Simulation summary

Formula & Symmetry & Case & Theory & Remark & Smallest-magnitude principal value of the ⁷³Ge hyperfine tensor [MHz] & Intermediate-magnitude principal value of the ⁷³Ge hyperfine tensor [MHz] & Largest-magnitude principal value of the ⁷³Ge hyperfine tensor [MHz] \\
\hline
alpha-Ge & - & $\mathrm{In_{Ge}}$-$\mathrm{V_{Ge}}$, at the measured lattice, charge 0, spin 1/2, about C2h symmetry, nucleus: Ge with 4 Ge at 2.44 to 2.45 Å, 4.13 Å from the atom with the most spin, mean of 4 alike & HSE06 & probably depends on the cell's size; sensitive to the k-mesh; the isotropic part lacks core polarization & -7.55 & -7.75 & -10.9 \\
rutile GeO2 & P42/mnm & Al on Ge's site next to a vacancy of O, charge 0, spin 1/2, about C2v symmetry, nucleus: Ge with 5 O at 1.83 to 1.90 Å, with the most spin, mean of 2 alike & HSE06 & this charge is never the stable one; the isotropic part lacks core polarization & -206 & -206 & -227 \\
2H-AlN & - & $\mathrm{Ge_{Al}}$-$\mathrm{Li_{Al}}$, charge +1, spin 1, about C1 symmetry, nucleus: Ge with 4 N at 1.82 to 1.89 Å, part of the defect, 5.01 Å from the atom with the most spin & HSE06 & the ground state is unsure; the isotropic part lacks core polarization & 0.28 & 0.36 & 0.41 \\